FeNi4Pt4 in I4/mmm / r2SCAN / μ_0M_s 0.81 T / spin polarization P at the Fermi energy -48 %
tetragonal U₂LiKS₅ in I4/mcm, tetragonal / r2SCAN / electron effective mass 9.70 m0
monoclinic VI₂Br in C2/m, monoclinic / r2SCAN+U+rVV10 / E_above_hull 17 meV atom⁻¹ / density 4.80 g/cm³ / heat of formation with spin-orbit effects included -0.718 eV per atom
orthorhombic MoV₂ in Fmmm, orthorhombic / r2SCAN / abs(CQ) for Mo 1.37 MHz / highest zero-field quadrupole resonance frequency of the Mo nuclei 0.408 MHz
monoclinic ZrK₂I₄Cl₂ in C2/m, monoclinic / r2SCAN+rVV10 / me* (DOS) 3.4 m0 / Nc at 300 K 1.6e+20 cm⁻³ / energy difference between the first and second conduction bands 0.31 eV / hole effective mass 0.96 m0 / m*_DOS,h 1.5 m0 / effective DOS Nv (T = 300 K) 4.4e+19 cm⁻³
orthorhombic AmFeCaO₄ in Cmc2₁, orthorhombic / r2SCAN+U / effective DOS Nv (T = 300 K) 3.1e+20 cm⁻³ / energy separation to the next valence band of the same spin 0.00 eV / energy offset to the valence-band maximum of the other spin channel 0.91 eV
hexagonal Zr₅Si₃S in P6₃/mcm, hexagonal / r2SCAN / CIE 1976 lightness 75 / CIELAB a* 1 / b* 3 / C* (CIELAB color) 3
triclinic C₆H₁₀Ag₂I₂N₂S₂ in P-1, triclinic / r2SCAN+rVV10 / ratio of bulk modulus to shear modulus 2.28 / vl 2.67 km/s / shear wave velocity 1.40 km/s / mean sound speed 1.57 km/s / TD 197 K / amorphous limit of the lattice thermal conductivity 0.54 W/(m K)